DFT results

a neutral Mo atom interacting with a neutral In atom in vacuum (ΔE = E_pair − ΣE_atom, lowest electronic state identified) was studied in scalar-relativistic Hartree-Fock (remark: not checked against measurements), where its interaction energy (0.8 Å apart) equals 592.6 eV, its interaction energy (0.9 Å apart) equals 363.1 eV, its interaction energy (1 Å apart) equals 232.8 eV, its interaction energy (1.1 Å apart) equals 154.9 eV, its interaction energy (1.2 Å apart) equals 106.1 eV and its interaction energy (1.3 Å apart) equals 73.57 eV. Within scalar-relativistic ωB97M-V, a neutral P atom interacting with a neutral Ca atom in vacuum (ΔE = E_pair − ΣE_atom, lowest electronic state identified) (remark: not checked against measurements) is found to have an interaction energy (1 Å apart) of 81.30 eV, an interaction energy (1.1 Å apart) of 51.84 eV, an interaction energy (1.2 Å apart) of 33.47 eV, an interaction energy (1.3 Å apart) of 22.05 eV, an interaction energy (1.4 Å apart) of 14.86 eV and an interaction energy (1.5 Å apart) of 10.16 eV. a neutral H atom interacting with a neutral Na atom in vacuum (ΔE = E_pair − ΣE_atom, lowest electronic state identified) was studied in scalar-relativistic LDA (remark: not checked against measurements), where its interaction energy (0.6 Å apart) equals 20.28 eV, its interaction energy (0.7 Å apart) equals 13.45 eV, its interaction energy (0.8 Å apart) equals 9.016 eV, its interaction energy (0.9 Å apart) equals 5.823 eV, its interaction energy (1 Å apart) equals 3.443 eV and its interaction energy (1.1 Å apart) equals 1.674 eV. Within scalar-relativistic Hartree-Fock, a neutral Rh atom interacting with a neutral Sb atom in vacuum (ΔE = E_pair − ΣE_atom, lowest electronic state identified) (remark: not checked against measurements) is found to have an interaction energy (0.8 Å apart) of 645.4 eV, an interaction energy (0.9 Å apart) of 407.7 eV, an interaction energy (1 Å apart) of 264.3 eV, an interaction energy (1.1 Å apart) of 173.6 eV, an interaction energy (1.2 Å apart) of 114.4 eV and an interaction energy (1.3 Å apart) of 74.63 eV. a neutral Br atom interacting with a neutral Bi atom in vacuum (ΔE = E_pair − ΣE_atom, lowest electronic state identified) was studied in scalar-relativistic MP2 (remark: not checked against measurements; lacks spin-orbit coupling, which matters here), where its interaction energy (1.8 Å apart) equals 8.260 eV, its interaction energy (2 Å apart) equals 1.708 eV, its interaction energy (2.2 Å apart) equals -1.200 eV and its interaction energy (2.4 Å apart) equals -2.295 eV. an isolated pair of neutral Mg and Os atoms (lowest electronic state found, relative to the separate atoms) was studied in scalar-relativistic PBE0 (remark: not checked against measurements; lacks spin-orbit coupling, which matters here), where its interaction energy (0.9 Å apart) equals 168.1 eV, its interaction energy (1 Å apart) equals 106.8 eV, its interaction energy (1.1 Å apart) equals 68.07 eV, its interaction energy (1.2 Å apart) equals 43.86 eV, its interaction energy (1.3 Å apart) equals 28.90 eV and its interaction energy (1.4 Å apart) equals 19.46 eV. Within scalar-relativistic r2SCAN, an isolated pair of neutral Mn and Rb atoms (lowest electronic state found, relative to the separate atoms) (remark: not checked against measurements) is found to have an interaction energy (2 Å apart) of 2.963 eV, an interaction energy (2.2 Å apart) of 1.738 eV, an interaction energy (2.4 Å apart) of 1.013 eV, an interaction energy (2.6 Å apart) of 0.554 eV, an interaction energy (2.8 Å apart) of 0.272 eV and an interaction energy (3 Å apart) of 0.118 eV. a neutral Ni atom interacting with a neutral Ba atom in vacuum (ΔE = E_pair − ΣE_atom, lowest electronic state identified) was studied in scalar-relativistic ωB97M-V (remark: not checked against measurements), where its interaction energy (1.3 Å apart) equals 34.32 eV, its interaction energy (1.4 Å apart) equals 20.83 eV, its interaction energy (1.5 Å apart) equals 12.25 eV, its interaction energy (1.6 Å apart) equals 6.831 eV, its interaction energy (1.8 Å apart) equals 1.432 eV and its interaction energy (2 Å apart) equals -0.420 eV. Within scalar-relativistic Hartree-Fock, a neutral P atom interacting with a neutral Ba atom in vacuum (ΔE = E_pair − ΣE_atom, lowest electronic state identified) (remark: not checked against measurements) is found to have an interaction energy (1.2 Å apart) of 81.29 eV, an interaction energy (1.3 Å apart) of 55.56 eV, an interaction energy (1.4 Å apart) of 37.66 eV, an interaction energy (1.5 Å apart) of 25.54 eV, an interaction energy (1.6 Å apart) of 17.44 eV and an interaction energy (1.8 Å apart) of 8.092 eV. Within scalar-relativistic ωB97M-V, a neutral Li atom interacting with a neutral F atom in vacuum (ΔE = E_pair − ΣE_atom, lowest electronic state identified) (remark: not checked against measurements) is found to have an interaction energy (1.2 Å apart) of -3.837 eV. Within scalar-relativistic CCSD(T), a neutral Ag atom interacting with a neutral Sb atom in vacuum (ΔE = E_pair − ΣE_atom, lowest electronic state identified) (remark: not checked against measurements) is found to have an interaction energy (2.2 Å apart) of -0.605 eV and an interaction energy (2.4 Å apart) of -1.374 eV. a neutral Cr atom interacting with a neutral Tl atom in vacuum (ΔE = E_pair − ΣE_atom, lowest electronic state identified) was studied in scalar-relativistic LDA (remark: not checked against measurements; lacks spin-orbit coupling, which matters here), where its interaction energy (1 Å apart) equals 177.3 eV, its interaction energy (1.1 Å apart) equals 116.7 eV, its interaction energy (1.2 Å apart) equals 77.97 eV, its interaction energy (1.3 Å apart) equals 52.42 eV, its interaction energy (1.4 Å apart) equals 34.54 eV and its interaction energy (1.5 Å apart) equals 22.62 eV.